DFT results

When a metal–ferroelectric–metal stack (Pca2_1 Hf0.5Zr0.5O2 (001) film, TaN (001) electrodes, short-circuited) (t_FE = 8 cation layers, ordered cations, B1-TaN strained to the FE lattice, abrupt monodomain model, P vs. cubic fluorite) is calculated with LDA on r2SCAN+rVV10 geometries (remark: the same calculation in r2SCAN+rVV10 missed its lab check; the electrode is strained by up to 6.9%; includes any change in the interface's bonding), the ferroelectric modulation of the electron barrier height (polarisation away from minus towards the electrode) is 0.44 eV.

When the aqueous cleavage of the Sn-O bond of Sn(OH)3-OSn(OH)2CH3 (a cluster model of a tin-oxo resist) by HF with H3O⁺ (with 3 extra explicit solvent waters and 1 molar etchant (already assembled), an alternative to the lowest-lying pathway found, new ligand first attaches to the metal center) is calculated with LC-ωPBE-D3(BJ)/SMD//B3LYP-D4 (remark: this method missed its lab check; the metal has fewer neighbors than in many solids, so may react far more easily than its film; the metal may hold too few waters; ωB97M-V's barriers on metals are below measured ones; forms with a further bridge, which can be much lower, were left out), the Δ‡G at 25 °C (greatest increase from the reactants or any preceding local minimum) is 46.3 kJ/mol.

When a Si DB (Si_3 back-bonded) near SiO2/Si0.75Ge0.25(001), with Si0.75Ge0.25 strained to Si (0.8 Å into the Si0.75Ge0.25 from interface 2, total charge +1, reaction: Si-F → bare Si + F in a nearby bond) is calculated with DFT (r2SCAN) (remark: one path at one site in one model; not checked against measurements), the relative energy of the transition state, referenced to the neutral passivated site and a Si0.75Ge0.25 VBM hole is 2.60 eV.

We ran hybrid DFT (HSE06) on a Li atom occupying a Mg lattice site in periclase (MgO) (charge +1, spin 1, about Cs symmetry, nucleus: O with 5 Mg at 2.12 to 2.23 Å and 1 Li at 2.31 Å, with the most spin, mean of 2 alike) (remark: HSE06, which gave the structure, may spread the hole too far) and found that its isotropic hyperfine interaction with the oxygen-17 nucleus is -18.2 MHz, its ¹⁷O anisotropic HFCC A_aniso (A∥ = A_iso + 2A_aniso) is -47.7 MHz, its ¹⁷O C_Q is -12.4 MHz, its EFG asymmetry parameter η is 0.03, its Voronoi spin population of the atom is 0.634 electrons and its integrated s spin density inside the atomic PAW sphere is 0.009 electrons.